DFT results

* Te2Se in P63mc, at 6 GPa: rVV10 lowest optical phonon at the zone centre (negative if imaginary) 35.53 cm⁻¹
* Ga2Al2Sb3As in Pmm2: PET-OMat-S (machine-learned potential) lowest optical phonon at the zone centre (negative if imaginary) 51.04 cm⁻¹